Computed values

## HgCdSTe (R3m, No. 160), (112̄0) surface plane, film thickness 8.7 Å
PBEsol results
mean distance to the nearest neighbour: 2.554 Å
distance between the film's outermost nuclei: 7.475 Å
shortest distance between two atoms: 2.464 Å

## CrTiP (P6̄2m, No. 189), (101̄0) surface plane, film thickness 16.5 Å
PBEsol results
remark: doubtful
mean distance to the nearest neighbour: 2.372 Å
distance between the film's outermost nuclei: 15.13 Å
shortest distance between two atoms: 2.253 Å

## L10 ZnPd (P4/mmm, No. 123), (101) surface plane, film thickness 8.9 Å
PBE results
mean distance to the nearest neighbour: 2.628 Å
distance between the film's outermost nuclei: 6.881 Å
shortest distance between two atoms: 2.595 Å

## NbP (I4₁md, No. 109), (110) surface plane, film thickness 5.8 Å
LDA results
mean distance to the nearest neighbour: 2.441 Å
distance between the film's outermost nuclei: 4.731 Å
shortest distance between two atoms: 2.353 Å

## c-BN, (110) surface plane, film thickness 3.8 Å
r2SCAN results
mean distance to the nearest neighbour: 1.481 Å
distance between the film's outermost nuclei: 2.613 Å
shortest distance between two atoms: 1.450 Å

## KNa2SbS4 (I-42m), (001) surface, 7.8 Å film
PBEsol results
mean distance to the nearest neighbour: 2.580 Å
distance between the film's outermost nuclei: 6.390 Å
shortest distance between two atoms: 2.340 Å

## ScLuPCl (R3m, No. 160), (112̄0) surface plane, film thickness 5.7 Å
PBEsol results
mean distance to the nearest neighbour: 2.583 Å
distance between the film's outermost nuclei: 4.109 Å
shortest distance between two atoms: 2.499 Å

## Al₄CuPt (R3̄m, No. 166), (112̄0) surface plane, film thickness 8.2 Å
PBEsol results
mean distance to the nearest neighbour: 2.472 Å
distance between the film's outermost nuclei: 6.108 Å
shortest distance between two atoms: 2.422 Å